First-principles data

Ta3Ir (Pm-3n) was studied in HSE06 hybrid DFT, where its average volume per atom equals 16.9 Å3/atom.

Within optB88-vdW, Ti2Pt2GeSi (R3m) (-3% biaxial strain in the (0001) plane, other dimensions held) is found to have a theoretical minimum direct band gap of 1.268 eV.

CaZn3SeTe3 (R3m) (at 2 GPa) was studied in DFT (PBEsol) (remark: without LO-TO splitting), where its highest optical phonon frequency at Γ equals 245 cm⁻¹.

Within r2SCAN meta-GGA, BeMgSi2P4 (I-4) is found to have a lowest zone-centre optic mode frequency (negative when imaginary) of 150.6 cm⁻¹, a mean high-frequency relative permittivity of 8.331 and an isotropically averaged refractive index n(λ → ∞) of 2.886.